DFT results

Formula  Symmetry  System  Functional  Magnetization integrated within the sphere around each topmost Cr atom [μB]
rhombohedral Cr3CoMg2S8 (01-12) surface  #166  top layer a half layer of Cr, then 2 S  r2SCAN  2.09